Within r2SCAN meta-GGA, the (001) surface of Ti4NbN4 (I4/m) is found to have an adsorption energy of whole H2 in r2SCAN of -0.12 eV.

Within r2SCAN meta-GGA, the (10-11) surface of Sr3Mg16 (P63/mmc) is found to have an adsorption energy of whole H2 in r2SCAN of -0.07 eV.

Within r2SCAN meta-GGA, the (100) Y3GaN surface (#221) is found to have an adsorption energy of whole H2 in r2SCAN of -0.29 eV.

the (001) Ta11In4 surface (#10) was studied in r2SCAN meta-GGA, where its adsorption energy of whole H2 in r2SCAN equals -0.64 eV.

the (10-10) Zr2AlN surface (#194) was studied in r2SCAN meta-GGA, where its adsorption energy of whole H2 in r2SCAN equals -0.28 eV.

Within r2SCAN meta-GGA, the (110) Ni4Zn3Si surface (#229) is found to have an adsorption energy of whole H2 in r2SCAN of -0.19 eV.

Within r2SCAN meta-GGA, the (201) Sc4Sb3Se surface (#65) is found to have an adsorption energy of whole H2 in r2SCAN of -0.20 eV.

Within r2SCAN meta-GGA, the (011) NaLiAg2Ge2 surface (#44) is found to have an adsorption energy of whole H2 in r2SCAN of -0.07 eV.

Within r2SCAN meta-GGA, the (010) Ti2ZnN surface (#63) is found to have an adsorption energy of whole H2 in r2SCAN of -0.22 eV.

Within r2SCAN meta-GGA, the (001) surface of Ruddlesden-Popper Sr3Fe2O6 (I4/mmm) is found to have an adsorption energy of whole H2 in r2SCAN of -0.08 eV.

the (10-10) AlZr4N3 surface (#194) was studied in r2SCAN meta-GGA, where its adsorption energy of whole H2 in r2SCAN equals -0.24 eV.